First-principles data

formula; space group; system; functional; result
CdSiP2; I-42d; Ni substituting for Si, 1 in 8; r2SCAN+rVV10; substitution energy 2.04 eV
Au6AgSn8; R-3; (10-11) surface, 13.1 Å film; DFT (r2SCAN); work function 4.41 eV